First-principles data

Hf3S2Se3Te (space group Cm), sheet, 1 layer | r²SCAN+D3(BJ) | E_vac − E_CBM: 4.84 eV